Crystal & Symmetry & Case & experiment & Theory & Remark & Result \\
\hline
CuPt-ordered InGaAs2 & R3m & - & - & DFT-PBEsol & - & volume 26 Å^3/atom \\
CuHg2BSe2S2 & P-4 & 2 + 2 superlattice & - & DFT-r2SCAN & - & density 6.925 g/cm3; average nearest-neighbor distance 2.196 Å; a-axis lattice constant 5.668 Å; lattice parameter c 10.41 Å; mean nearest-neighbour distance of S 1.907 Å; mean nearest-neighbour distance of Se 2.117 Å \\
TiAlB$_4$ & P6/mmm & 1:1 superlattice & - & HLE17 & - & theoretical band gap E$_g$ 0.0 eV \\
zinc-blende ZnS & F-43m & - & electron mass = 0.34 m_e (cubic) & DFT (LDA) & - & electron band mass 0.15 mₑ \\
ZrTiAl$_6$ & P4/nmm & 2:2 superlattice & - & WC & - & average DOS within approximately ±0.4 eV of the Fermi level 0.327 states/eV per atom \\
SiGeS$_4$ & Pc & 2:2 superlattice & - & HSEsol & - & theoretical band gap E$_g$ 3.8 eV \\
CrSCl & - & sheet, two layers, turned 180°, Cl over Cl & - & DFT-HSE06 & doubtful & E$_{vac}$ − E$_{VBM}$ 7.9 eV \\
CeSnO4 & R-3m & 2 + 2 superlattice & - & DFT-PBEsol & - & K$_0$ 194 GPa \\
Ir2Co3Ni3 & Pmm2 & 1 + 1 superlattice & - & r2SCAN+rVV10 & - & total magnetic moment per atom 1.2 μ_B/atom \\
2H-AuAlO$_2$ & - & - & - & DFT (LDA) & - & theoretical band gap E$_g$ 0.0 eV \\
rock-salt columbium carbide & - & - & formation enthalpy = -33.6 kcal/mol, or -0.729 eV/atom (NaCl type, 298 K) & SevenNet-l3i5 (machine-learned potential) & - & ΔH$_f$ -0.5 eV/atom \\
Ta$_2$CSeTe & - & sheet, bilayer, parallel stacking, Te over Ta & - & r2SCAN+rVV10 & - & theoretical band gap E$_g$ 0.0 eV \\
VCrSnC & P$\bar{3}$m1 & - & - & PET-OMat-S (machine-learned potential) & - & ΔH$_f$ -0.2 eV/atom \\
TiNb & Pmmn & - & - & MACE-MPA-0 (machine-learned potential) & - & ΔH$_f$ 0.0 eV/atom \\
TaNbPd & P4/mbm & 1:1 superlattice & - & SCAN & doubtful & imaginary refractive index (589 nm) 3.981 \\
Al$_4$Se$_3$STe$_2$ & Cm & - & - & DFT-r2SCAN & - & volume 28 Å^3/atom \\